First-principles data

rearranged bare β-Si3N4(0001) after HF adsorption to a coverage of 2.7 nm⁻², reaction HF(g) → HF(surface, split or whole), 1.50 nm² surface cell by RPBE//r2SCAN+rVV10 (remark: not checked against measurements; a rebuilt layer, which a real surface needn't reach; its edge-sharing tetrahedra may be unusually reactive) → mean reaction energy between zero coverage and this coverage -3.48 eV, average reaction energy from 1.3 per nm² to this coverage -3.32 eV
O2* → 2 O* on Cl-precovered Ir(111) (7.8 Cl/nm²), surface cell area 1.03 nm² by harmonic transition-state theory on RPBE//rev-vdW-DF2 (remark: the layer rearranges into a higher form than its reference, and a lower one may exist; the search may have missed a lower arrangement of the layer) → log10 of the forward rate constant in s⁻¹ at 200 °C 11.2, log10 of the forward rate constant in s⁻¹ at 300 °C 11.5, log10 of the forward rate constant in s⁻¹ at 400 °C 11.8, log₁₀(k_−1/s⁻¹), reverse step, per site with θ = 1 for each reacting adsorbate, T = 300 °C 4.1
theta-Al2O3, vacancy on the O sublattice (V_O), O site surrounded by 3 Al atoms averaging 1.83 Å away, m_tot(q = +2) = 0 μB, m_tot(q = +1) = 1 μB by HSE06 + one-dimensional multiphonon theory (remark: one charge is never the lowest (negative U); one vibration describes it poorly; from an extrapolated curve; near or past the s-wave limit, so it only shows fast capture; depends on where the coupling is taken; such values missed their lab check badly, and real capture can be far faster) → σn(T = 300 K) for direct multiphonon capture of an electron at a defect of charge +2 1.8e-13 cm², σn(T = 150 K) for direct multiphonon capture of an electron at a defect of charge +2 3e-13 cm², σn(T = 450 K) for direct multiphonon capture of an electron at a defect of charge +2 1.6e-13 cm², direct multiphonon rate coefficient for electron capture at room temperature into the defect with initial charge q = +2 3.3e-06 cm³/s, local Arrhenius activation energy of the electron-capture cross-section σn at about 300 K, trap charge +2 before capture -0.01 eV
α-cristobalite SiO2(101) with 4.9 single silanols per nm², reaction O-Al(iBu)2* + H → O-Al(iBu)* + isobutane (ligand's removal by a hydrogen atom; following O-H* + Al(iBu)3 → O-Al(iBu)2* + isobutane; the grafted Al is bonded to one O and one OH of the surface), 1.63 nm² cell by r2SCAN+rVV10 (remark: not checked against measurements; a lower path may exist) → ΔE‡ relative to the adsorbed reactants 0.68 eV, transition state energy ETS referenced to the non-interacting reactants 0.58 eV, Ea,rev (from adsorbed products) 1.76 eV, overall barrier for reaction and desorption, taken as the largest uphill energy difference from any earlier to any later state 0.68 eV
amorphous HfO2 bearing 6.7 fluorine atoms per square nanometer, F atom (bonded to Hf of the surface) of reacted ClF3 (split into ClF2 (on Hf) and F (on Hf)), surface coverage 0.84 nm⁻² by r2SCAN on r2SCAN+rVV10 geometries (remark: one small patch, and a learned potential made the glass; the surface is metastable, as it has a lower form; other products may be lower) → Bader charge on F in the ground state -0.66 e, final-state Bader charge of F, including the core-hole charge 0.02 e, change in adsorbate Bader electron population from the ground state to the core-hole state (overestimates electron transfer) 0.22
In-Ga-Zn oxide (amorphous, 2:1:2 metal atomic ratio), In atom (bonded to 5 O at 2.05 to 2.36 Å), sample 5, generated by quenching, no defect introduced by r²SCAN (remark: such values missed their lab check, which had only other elements; a learned potential made the glass) → quadrupole coupling constant C_Q of ¹¹⁵In 201 MHz, EFG asymmetry parameter η 0.50
amorphous ternary oxide containing gallium and zinc in a mole ratio of 2 to 1, O atom (bonded to 2 Ga and 1 Zn; 3.95 Å from the defect) at interstitial H (charge -1; as a hydroxyl; nearest metals Zn at 2.3 Å, Ga at 2.4 Å, Zn at 2.9 Å, Ga at 2.9 Å and Ga at 3.1 Å) by r²SCAN (remark: such values missed their lab check; a learned potential made the glass; metals trap two of the electrons; includes a lasting rearrangement of the glass) → ¹⁷O quadrupolar coupling constant C_Q 5.81 MHz, EFG asymmetry parameter η 0.83
tetragonal Ti2CN (space group I4_1/amd), Re diffusion by exchange with a vacancy, ordered compound, not a random alloy, X_Ti–V_Ti pair (X = migrating atom) by optB86b-vdW on r2SCAN geometries (remark: not checked against measurements) → solute–vacancy binding enthalpy at 0 K (positive when the pair is bound) 0.50 eV